* Zr2Sn6S11BrTe4 (Cm): DFT (PBEsol) density of states within about 0.4 eV of the Fermi level 0.235 states/eV per atom
* TiTaMoCo (F-43m), (110) surface, 8.7 Å film: DFT (PBEsol) surface energy 2.73 J/m2
* Sc₃IrRh₂Sn₃ (No. 189), (101̄0) slab, slab thickness = 12.8 Å: DFT (LDA) (remark: doubtful: it includes the strain energy of another functional's geometry) surface energy 1.72 J/m2
* Nb₅Se₄ (No. 87), Pt_Nb center (7-fold site), 1 of 15 replaced: optB88-vdW density of states within about 0.4 eV of the Fermi level 0.518 states/eV per atom
* LaRhSi (P213), (001) surface, 9.5 Å film: HSE12s+SOC work function 3.15 eV
* HP-clinoenstatite magnesium metasilicate, Ge_Si center, 1 of 12 replaced: MS0 (remark: doubtful: it includes the strain energy of another functional's geometry) substitution energy 3.23 eV
* nickel disulfide, Pt_Ni center in a sheet, 1 of 8 replaced: DFT (r2SCAN) substitution energy -0.09 eV
* Cs₂IrPdO₆ (No. 164): hybrid DFT (HSE06) (remark: not the ground state) theoretical widest gap near the Fermi level 1.911 eV, theoretical gap between filled and empty levels 1.911 eV, largest spin moment on one atom 1.362 μB
* Ti₅Al₁₁ (No. 99), Pb_Al center (site 7 of 7), 1 of 22 replaced: DFT (r2SCAN) density of states within about 0.4 eV of the Fermi level 0.436 states/eV per atom
* Ag₅Sn (No. 155), Cu_Ag center (next to 10 Ag and 2 Sn), 1 of 20 replaced: N12 density of states within about 0.4 eV of the Fermi level 0.283 states/eV per atom
* Co₄Pt₄Ni (No. 139), (100) slab, slab thickness = 7.9 Å: vdW-DF-C09 net moment 1.08 μB/atom
* KMg₄Bi₃ (No. 123), V_Bi⁰ center (4-fold site), 32 atoms per supercell: hybrid DFT (HSE06) theoretical widest gap near the Fermi level 0.474 eV, theoretical gap between filled and empty levels 0.000 eV, net spin moment of the cell 1 μB, largest spin moment on one atom 0.079 μB
* KLiCu2Br4 (I222), (001) surface, 4.2 Å film: HSE12s ionization energy 6.73 eV
* V₃W₃Cr₂ (No. 71), (010) slab, slab thickness = 10.7 Å: PET-OMat-S (machine-learned potential) surface energy 2.96 J/m2
* Mn₂Co₃Al (No. 65): DFT (PBEsol) net moment 1.34 μB/atom
* TiFeSi (Pnma): MACE-MPA-0 (machine-learned potential) bulk modulus 164 GPa